Simulation summary

PBEsol on HSE06 geometries run on diamond cubic Si, tantalum at an interstitial site (Ta_{i}), defect charge +2, electron spin 3/2, local symmetry close to T_d (remark: sensitive to the k-mesh) finished: net spin magnetization summed over all Si sites = 2.50 electrons, net spin magnetization summed over all Ta sites = 0.50 electrons